First-principles data

Formula & Case & Method & Net moment [μB per atom] \\
\hline
gamma′-Fe4C & uniaxial strain ε = -1.5% along [111] & RPBE & 1.6 \\